Calculated properties

formula	case	functional	remark	polarization switching barrier [meV per formula unit]
(Ca, Zr)-codoped w-Al₀.₇₅Sc₀.₂₅N with Ca on 4.17% and Zr on 4.17% of cation sites	stress-free, one Al₃₂Sc₁₂Zr₂Ca₂N₄₈ SQS, most favourable unconstrained ferroelectric reversal path identified in a cell of 48 f.u.	PBEsol	not checked against measurements	57.7